We ran hybrid DFT (HSE06) on BiGa2S4 in P4/nnc, No. 126 and found that its calculated least direct gap is 3.44 eV.
When Ag2HgSiSe4 in I-42m, No. 121 is calculated with hybrid DFT (HSE06), the calculated least direct gap is 1.00 eV.